First-principles data

1. a-SiO2 slab with 4.1 surface OH per nm², reaction OH* + aniline → NHPh* + H2O, in-plane cell area 1.45 nm², pressure of the gas 10 Pa: transition-state theory on r²SCAN+rVV10 (remark: this method missed its lab check on sticking probabilities; one patch of a glass that a learned potential made; the slab has a lower form) log10(r_net / s⁻¹) per site at 150 °C, competing reactions neglected -8.8, log10(r_net / s⁻¹) per site at 250 °C, competing reactions neglected -7.3, log10(r_net / s⁻¹) per site at 350 °C, competing reactions neglected -6.4, log10(r_net / s⁻¹) per site at 450 °C, competing reactions neglected -5.6
2. a-Si3N4 with 4.3 NH2/nm² and 4.3 NH/nm², reaction N-H* + EtI → N-C2H5* + HI (EtI = iodoethane), in-plane cell area 1.16 nm², pressure of the gas 10 Pa: transition-state theory on optB88-vdW//r²SCAN+rVV10 (remark: r2SCAN+rVV10 missed its lab check on sticking probabilities; its edge-sharing tetrahedra may be unusually reactive; one patch of a glass that a learned potential made; the adsorbed product is no minimum; the slab has a lower form) log10(r_net / s⁻¹) per site at 150 °C, competing reactions neglected -6.8, log10(r_net / s⁻¹) per site at 250 °C, competing reactions neglected -5.5, log10(r_net / s⁻¹) per site at 350 °C, competing reactions neglected -4.5, log10(r_net / s⁻¹) per site at 450 °C, competing reactions neglected -3.8